Simulation summary

r2SCAN+rVV10 predicts that TlNb2PS10 (Pc) has a hull distance of 0.0 meV atom⁻¹, a cohesion energy of 4.31 eV atom⁻¹, a volumetric mass density of 3.86 g/cc and a spin-orbit-corrected formation energy per atom of -0.709 eV atom⁻¹.
HSE gives the (1 1 0) face of tolovkite (IrSbS) (P213) (outermost layer S, subsurface Ir, from the bulk band edges) an E_vac − E_CBM of 3.41 eV.
r²SCAN gives the (1 3 0) Sc6GeS4 surface (Cmcm) (outermost layer half a plane of ScGe, subsurface Sc) a work function Φ of 3.18 eV.
HSE gives a F-for-O substitution (FO) in wurtzite beryllium oxide (P63mc) (remark: some electrons of F_O(-3) may be the host's own) a net magnetic moment of the defect with charge -3 of 0 μ_B.
r2SCAN+rVV10 gives the (1 0 0) laurionite-type barium hydroxide iodide surface (outermost layer I, subsurface O, from the bulk band edges) an E_vac − E_CBM of 2.16 eV.
r2SCAN+rVV10 with HSE06 band edges gives a Tl-for-Pb substitution (TlPb) in rocksalt lead telluride (under the most favorable growth conditions for the defect) (remark: further charges may be stable) an E_f(q = +1, E_F = E_VBM) of 0.55 eV, an E_f(q = 0, E_F = E_VBM) of 0.36 eV and an E_f(q = -1, E_F = E_VBM) of 0.40 eV.
DD-RSH-CAM gives a P vacancy defect (VP) in RbNaZn2P2 (P-3m1) (remark: further charges may be stable) a (3+/2+) defect level above the top of the valence band of 0.06 eV, a (3+/2+) defect level below the bottom of the conduction band of 1.76 eV, a (2+/+) defect level above the top of the valence band of 0.30 eV, a (2+/+) defect level below the bottom of the conduction band of 1.52 eV, a (+/0) defect level above the top of the valence band of 1.41 eV and a (+/0) defect level below the bottom of the conduction band of 0.41 eV.
r2SCAN with HSE06 band edges predicts that a vanadium-for-Zn substitution in chalcopyrite zinc germanium arsenide has a FWHM at 300 K of the luminescence from hole capture by a centre of charge 0 of 0.22 eV.
HSE predicts that Ca vacancy in CaF2 (Fm-3m) has a (-/2-) defect level above the top of the valence band of 1.84 eV and a (-/2-) defect level below the bottom of the conduction band of 7.61 eV.
r2SCAN with HSE06 band edges predicts that a Nb-for-Sn substitution (NbSn) in CdSnF6 (R-3) has a number of unpaired spins in charge state +1 of 0.00 and a number of unpaired spins in charge state 0 of 1.
r2SCAN with HSE06 band edges predicts that an O vacancy defect (VO) in pyroxene-type BiGaO3 (4c position, (x, y, z) = (0, 0.36, 0.25), growth chemical potentials minimizing the defect's E_form) (remark: further charges may be stable; The perfect crystal gains by a distortion that a defect or a carrier set off in another calculation, so it is probably unstable at 0 K, and these numbers are for the undistorted form) has a formation energy ΔE_f with the Fermi level at the center of the bandgap of -0.26 eV.
r2SCAN+rVV10 gives a neutral C vacancy defect (VC) in Sc7CBr12 (R3) (C-rich regime) a formation energy of 3.26 eV.